Calculated properties

NbOI$_{2}$ monolayer (NbOI$_{2}$ structure type), at +4% biaxial strain, uniform polarization reversal at fixed lattice, s is the path length over all atoms | r2SCAN+rVV10 (remark: not checked against measurements) | polar displacement of the metals along the metal-oxygen chain axis at s = 0.06 Å: 0.23 Å | polar displacement of the metals along the metal-oxygen chain axis at s = 0.16 Å: 0.18 Å | polar displacement of the metals along the metal-oxygen chain axis at s = 0.25 Å: 0.12 Å | polar displacement of the metals along the metal-oxygen chain axis at s = 0.38 Å: 0.03 Å | polar displacement of the metals along the metal-oxygen chain axis at s = 0.48 Å: 0.00 Å